Calculated properties

r2SCAN meta-GGA run on Co3Si (P63/mmc), As incorporated on the Co sublattice (As_Co), sublattice concentration 1/18 finished: unit-cell parameter a = 4.925 Å, c = 3.949 Å, average distance from the impurity site to the 12 nearest atoms = 2.480 Å, relative change in mean atomic volume = 1.914 %
DFT-LDA run on damiaoite (In2Pt), (311) facet, 9.6-Å-thick slab finished: WF = 4.45 eV
MACE-MPA-0 (machine-learned potential) run on KAlC2O6 (R-3) finished: elastic tensor component C44 = 18.36 GPa, VRH Poisson's ratio = 0.259
r2SCAN meta-GGA run on Ga2ZnCoSc4 (R-3m), Ag incorporated on the Zn sublattice (Ag_Zn), sublattice concentration 1/4 finished: D(E) averaged from about 0.4 eV below to about 0.4 eV above EF = 0.466 states/eV per atom, electron spin polarization in an energy window around EF = -3.11 %, net μ_spin per cell = 2.931 μB, largest on-site spin moment = 1.710 μB
HSE06 hybrid DFT run on ZnSnPSb (Cc) finished: volume per atom = 26.8 Å³/atom
r2SCAN meta-GGA run on Sc4AsSb3 (Cmmm), Se incorporated on the Sb sublattice (Se_Sb) (site 2 of 2), sublattice concentration 1/12 finished: unit-cell parameter a = 8.159 Å, lattice parameter b = 11.52 Å, c = 4.061 Å, average distance from the impurity site to the 6 nearest atoms = 2.831 Å, relative change in mean atomic volume = -1.316 %
r2SCAN+rVV10 run on orthorhombic copper germanate, Se incorporated on the Ge sublattice (Se_Ge), 25% Se-doped (remark: not the ground state) finished: net μ_spin per cell = 4 μB, largest on-site spin moment = 0.719 μB
DFT-LDA run on Ga8Cu4Y (C2/m), neutral interstitial C (C_i), 26-atom supercell, referenced to the pure elements (remark: doubtful: it includes the strain energy of another functional's geometry) finished: energy of formation = 2.33 eV
DFT (PBEsol) run on Pd3Pt5 (R-3m), Cu incorporated on the Pd sublattice (Cu_Pd), sublattice concentration 1/12 finished: unit-cell parameter a = 5.496 Å, c = 13.51 Å, average distance from the impurity site to the 12 nearest atoms = 2.722 Å, relative change in mean atomic volume = -0.533 %
MVS run on AlGa2N2As (P3m1), Cd incorporated on the Al sublattice (Cd_Al) (3-fold site), sublattice concentration 1/6 finished: D(E) averaged from about 0.4 eV below to about 0.4 eV above EF = 0.065 states/eV per atom
r2SCAN meta-GGA run on CuIr3 (P4/mmm), neutral Cu-on-Ir antisite defect (Cu_Ir) (next to 12 Ir), supercell size: 32 atoms finished: D(E) averaged from about 0.4 eV below to about 0.4 eV above EF = 0.842 states/eV per atom
rVV10 run on Ta2Pd (P4/nmm), (100) surface, 8.2 Å film finished: E_surf = 2.78 J/m²
HSE06 hybrid DFT run on Bi2CuY6 (P31m), neutral Bi-on-Y antisite defect (Bi_Y) (11-fold site), 27-atom supercell, referenced to the pure elements (remark: doubtful: it includes the strain energy of another functional's geometry) finished: energy of formation = 0.36 eV
r2SCAN meta-GGA run on YRhZn (P-62m), (10-10) surface, 6.1 Å film finished: average distance from each atom to its closest neighbor = 2.666 Å, film thickness (nucleus to nucleus) = 4.708 Å, minimum nearest-neighbour distance = 2.588 Å
DFT (PBEsol) run on millerite (nickel(II) sulfide), (11-20) facet, 14.1-Å-thick slab finished: D(E) averaged from about 0.2 eV below to about 0.2 eV above EF = 0.433 states/eV per atom
DFT (PBEsol) run on HfIn2O5 (Cmcm) finished: shear sound speed (polycrystalline) = 2.683 km s⁻¹, elastic Debye temperature θD = 370.5 K
r2SCAN+rVV10 run on Nb2Ba2O7 (110) (C2/m), 12.4-Å-thick slab finished: computed smallest direct gap = 4.589 eV
HISS run on Co2Ti2Y (I4/mmm) finished: D(E) averaged from about 0.2 eV below to about 0.2 eV above EF = 0.589 states/eV per atom
optB88-vdW run on HfPbTl2Se4 (C2/c), neutral Hf vacancy (V_Hf), 32-atom supercell, referenced to the pure elements (remark: doubtful: it includes the strain energy of another functional's geometry) finished: energy of formation = 6.84 eV
DFT (PBEsol) run on HgCd6Se7 (R3m), neutral Se vacancy (V_Se) (site 1 of 7), 42-atom supercell, referenced to the pure elements finished: energy of formation = 2.63 eV
rev-vdW-DF2 run on MoNb2S5Se (Cm) (remark: doubtful: it includes the strain energy of another functional's geometry) finished: formation energy = -1.08 eV/atom
r2SCAN meta-GGA run on PtS (P42/mmc), Bi substituting for Pt, 1 in 16 finished: energy of substitution = 1.60 eV
PET-MAD-S 1.6 (machine-learned potential) run on Zn2Cd3Te5 (Cm) finished: compression modulus = 41 GPa
r2SCAN meta-GGA run on CuAg2Au5 (C2/m), neutral Au vacancy (V_Au) (next to 8 Au and 4 Cu), supercell size: 32 atoms finished: average outward displacement of the defect's nearest neighbors = -0.065 Å, maximum atomic displacement in the host lattice = 0.107 Å